DFT results

At the r2SCAN on HSE06 geometries level, the Hf self-interstitial in monoclinic hafnia (charge -1, spin 1/2, about C1 symmetry, nucleus: Hf with 7 O at 2.08 to 2.32 Å and 1 Hf at 2.61 Å, 2.61 Å from the atom with the most spin) (remark: hardly checked against measurements for such a metal; the orbital term is left out, and may be large; the isotropic part lacks core polarization) shows an isotropic hyperfine coupling constant of ¹⁷⁷Hf of -10.5 MHz and an axial part (A∥ − A<sub>iso</sub>)/2 of the ¹⁷⁷Hf hyperfine tensor of 3.59 MHz.
At the r2SCAN on HSE06 geometries level, Hf-site Ge in ordered Hf<sub>0.5</sub>Zr<sub>0.5</sub>O<sub>2</sub> (space group Pc) (polar orthorhombic phase, Hf and Zr in alternate (001) planes, charge +1, spin 1/2, about C1 symmetry, nucleus: Hf with 7 O at 2.01 to 2.60 Å, 2.6 Å from the atom with the most spin) (remark: the isotropic part lacks core polarization) shows an isotropic hyperfine coupling constant of ¹⁷⁷Hf of -7.31 MHz and an axial part (A∥ − A<sub>iso</sub>)/2 of the ¹⁷⁷Hf hyperfine tensor of 0.28 MHz.